Within PW6B95-D3(BJ)//ωB97X-D3(BJ), the pre-reaction complex of the gas-phase oxidative addition Mo(CH2CHCHCH2)2 + H2O → MoH(CH2CHCHCH2)2(OH) (triplet state) (remark: not checked against measurements) is found to have a relative enthalpy ΔH at 298 K (isolated reactants taken as zero) of -24.9 kJ mol⁻¹. Within LAK on r²SCAN geometries, an O atom (bonded to 2 In and 2 Zn; 2.84 Å from the defect) at an O vacancy (charge +2; the missing O was bonded to 4 In and 1 Zn; nearest metals In at 2.3 Å, In at 2.3 Å, Zn at 2.4 Å, In at 2.4 Å and In at 2.5 Å) in a-In-Zn-O (cation ratio In:Zn = 2:1) (remark: such values missed their lab check; a learned potential made the glass) is found to have a nuclear quadrupole coupling constant C_Q of ¹⁷O of 1.76 MHz. Within harmonic transition-state theory on rev-vdW-DF2, the elementary step CH2CCH(CH2)O* + O* → CH2CH(O)CCH* + OH* on Rh(100) (remark: this method missed its lab check on barriers; a lower path, on which other bonds change too, may exist) is found to have a log10(kf/s⁻¹) at 200 °C, per site at unit coverages of 2.1, a log10(kf/s⁻¹) at 300 °C, per site at unit coverages of 4.0, a log10(kf/s⁻¹) at 400 °C, per site at unit coverages of 5.3 and a base-10 logarithm of the per-site reverse rate constant in s⁻¹ at 300 °C and unit coverages of 0.6. Within rev-vdW-DF2//r²SCAN+rVV10, the reaction Sn(SCH3)* + F* + CH3SH(g) → Sn(SCH3)2* + HF(g) at a top Sn atom (originally bonded to 5 O and 1 F) on fluorinated rutile SnO2(110) surface with F coverage of 9.3 nm⁻² (surface area of 1.29 nm² per cell) (remark: not checked against measurements; a state may be metastable; a structure isn't fully relaxed; its electronic state is in doubt; sensitive to the slab's thickness) is found to have a reaction energy ΔE for taking up the ligand of 1.65 eV.